DFT results

crystal & functional & remark & electron injection barrier [eV] & hole injection barrier [eV] \\
\hline
Fd-3m LiGa(110) on I-42d ZnSnSb2(100), fit 2 & r2SCAN+rVV10 with HSE06 band edges & this method failed a lab check: a barrier's change between two metals on one substrate & 0.269 & 0.0933 \\